Calculated properties

We ran DFT-r2SCAN on PtSn3Se2S6 in P-3m1 (carriers: electrons, per-atom: 0.05) and found that its superconducting temperature with 0.05 electrons per atom in r2SCAN is 11.4 K, its superconducting temperature by anisotropic theory with 0.05 electrons per atom in r2SCAN is 12.1 K, its electron-phonon coupling λ with 0.05 electrons per atom in r2SCAN is 0.86 and its logarithmic mean energy of the phonons that couple with 0.05 electrons per atom in r2SCAN is 18.4 meV.
We ran DFT-r2SCAN on GaInSe2 in P-6m2, #187 (carriers: electrons, per-atom: 0.05) and found that its superconducting temperature with 0.05 electrons per atom in r2SCAN is 4.4 K, its superconducting temperature by anisotropic theory with 0.05 electrons per atom in r2SCAN is 4.4 K, its electron-phonon coupling λ with 0.05 electrons per atom in r2SCAN is 0.91 and its logarithmic mean energy of the phonons that couple with 0.05 electrons per atom in r2SCAN is 6.4 meV.
We ran DFT-r2SCAN on H2Hg2NbS4Ta in P-6m2, #187 (carriers: electrons, per-atom: 0.05) and found that its superconducting temperature with 0.05 electrons per atom in r2SCAN is 20.6 K, its superconducting temperature by anisotropic theory with 0.05 electrons per atom in r2SCAN is 24.1 K, its electron-phonon coupling λ with 0.05 electrons per atom in r2SCAN is 2.01 and its logarithmic mean energy of the phonons that couple with 0.05 electrons per atom in r2SCAN is 10.6 meV.
When PdSe4Sn in P2/c, #13 (carriers: electrons, per-atom: 0.05) is calculated with DFT-r2SCAN, the superconducting temperature with 0.05 electrons per atom in r2SCAN is 2.4 K, the superconducting temperature by anisotropic theory with 0.05 electrons per atom in r2SCAN is 2.7 K, the electron-phonon coupling λ with 0.05 electrons per atom in r2SCAN is 0.55 and the logarithmic mean energy of the phonons that couple with 0.05 electrons per atom in r2SCAN is 13.0 meV.
We ran DFT-r2SCAN on As2SeTe2 in R-3m, #166 (carriers: electrons, per-atom: 0.05) and found that its superconducting temperature with 0.05 electrons per atom in r2SCAN is 15.1 K, its superconducting temperature by anisotropic theory with 0.05 electrons per atom in r2SCAN is 15.4 K, its electron-phonon coupling λ with 0.05 electrons per atom in r2SCAN is 2.11 and its logarithmic mean energy of the phonons that couple with 0.05 electrons per atom in r2SCAN is 7.0 meV.
When Al6OsRu in Cmmm, #65 (carriers: electrons, per-atom: 0.05) is calculated with DFT-r2SCAN, the superconducting temperature with 0.05 electrons per atom in r2SCAN is 12.1 K, the superconducting temperature by anisotropic theory with 0.05 electrons per atom in r2SCAN is 12.3 K, the electron-phonon coupling λ with 0.05 electrons per atom in r2SCAN is 0.96 and the logarithmic mean energy of the phonons that couple with 0.05 electrons per atom in r2SCAN is 16.0 meV.
When BiS3Sc in P21/m, #11 (carriers: electrons, per-atom: 0.05) is calculated with DFT-r2SCAN, the superconducting temperature with 0.05 electrons per atom in r2SCAN is 0.0 K, the superconducting temperature by anisotropic theory with 0.05 electrons per atom in r2SCAN is 0.0 K, the electron-phonon coupling λ with 0.05 electrons per atom in r2SCAN is 0.31 and the logarithmic mean energy of the phonons that couple with 0.05 electrons per atom in r2SCAN is 12.9 meV.
When CaO6Sn2Sr in R-3, #148 (carriers: electrons, per-atom: 0.05) is calculated with DFT-r2SCAN, the superconducting temperature with 0.05 electrons per atom in r2SCAN is 8.4 K, the superconducting temperature by anisotropic theory with 0.05 electrons per atom in r2SCAN is 9.9 K and the logarithmic mean energy of the phonons that couple with 0.05 electrons per atom in r2SCAN is 19.8 meV.
We ran DFT-r2SCAN on PtS4Sn in P2/m, #10 (carriers: electrons, per-atom: 0.05) and found that its superconducting temperature with 0.05 electrons per atom in r2SCAN is 3.1 K, its superconducting temperature by anisotropic theory with 0.05 electrons per atom in r2SCAN is 3.6 K, its electron-phonon coupling λ with 0.05 electrons per atom in r2SCAN is 0.51 and its logarithmic mean energy of the phonons that couple with 0.05 electrons per atom in r2SCAN is 22.0 meV.
When BS in P63/mmc, #194 (carriers: electrons, per-atom: 0.05) is calculated with DFT-r2SCAN, the superconducting temperature with 0.05 electrons per atom in r2SCAN is 16.3 K, the superconducting temperature by anisotropic theory with 0.05 electrons per atom in r2SCAN is 16.7 K, the electron-phonon coupling λ with 0.05 electrons per atom in r2SCAN is 0.73 and the logarithmic mean energy of the phonons that couple with 0.05 electrons per atom in r2SCAN is 39.0 meV.
We ran DFT-r2SCAN on CaNa2Nb2O8Ta2 in Amm2, #38 (carriers: electrons, per-atom: 0.05) and found that its superconducting temperature with 0.05 electrons per atom in r2SCAN is 11.6 K, its superconducting temperature by anisotropic theory with 0.05 electrons per atom in r2SCAN is 12.0 K, its electron-phonon coupling λ with 0.05 electrons per atom in r2SCAN is 0.96 and its logarithmic mean energy of the phonons that couple with 0.05 electrons per atom in r2SCAN is 15.7 meV.
When CaSnN2 in R-3m (carriers: electrons, per-atom: 0.05) is calculated with DFT-r2SCAN, the superconducting temperature with 0.05 electrons per atom in r2SCAN is 1.4 K, the superconducting temperature by anisotropic theory with 0.05 electrons per atom in r2SCAN is 3.9 K, the electron-phonon coupling λ with 0.05 electrons per atom in r2SCAN is 0.39 and the logarithmic mean energy of the phonons that couple with 0.05 electrons per atom in r2SCAN is 39.2 meV.
We ran DFT-r2SCAN on MgGeAs2 in I-42d (carriers: electrons, per-atom: 0.05) and found that its superconducting temperature with 0.05 electrons per atom in r2SCAN is 8.7 K, its superconducting temperature by anisotropic theory with 0.05 electrons per atom in r2SCAN is 9.1 K, its electron-phonon coupling λ with 0.05 electrons per atom in r2SCAN is 1.06 and its logarithmic mean energy of the phonons that couple with 0.05 electrons per atom in r2SCAN is 9.9 meV.
We ran DFT-r2SCAN on SbSiTe3 in P-31c (carriers: electrons, per-atom: 0.05) and found that its superconducting temperature with 0.05 electrons per atom in r2SCAN is 5.7 K, its superconducting temperature by anisotropic theory with 0.05 electrons per atom in r2SCAN is 5.8 K, its electron-phonon coupling λ with 0.05 electrons per atom in r2SCAN is 0.99 and its logarithmic mean energy of the phonons that couple with 0.05 electrons per atom in r2SCAN is 7.0 meV.
We ran DFT-r2SCAN on CaNbO4Ta in Pmc21, #26 (carriers: electrons, per-atom: 0.05) and found that its superconducting temperature with 0.05 electrons per atom in r2SCAN is 3.5 K, its superconducting temperature by anisotropic theory with 0.05 electrons per atom in r2SCAN is 3.5 K, its electron-phonon coupling λ with 0.05 electrons per atom in r2SCAN is 0.58 and its logarithmic mean energy of the phonons that couple with 0.05 electrons per atom in r2SCAN is 17.8 meV.
When NaMg6InS8 in Fm-3m (carriers: electrons, per-atom: 0.05) is calculated with DFT-r2SCAN, the superconducting temperature with 0.05 electrons per atom in r2SCAN is 0.3 K, the superconducting temperature by anisotropic theory with 0.05 electrons per atom in r2SCAN is 1.8 K, the electron-phonon coupling λ with 0.05 electrons per atom in r2SCAN is 0.34 and the logarithmic mean energy of the phonons that couple with 0.05 electrons per atom in r2SCAN is 19.1 meV.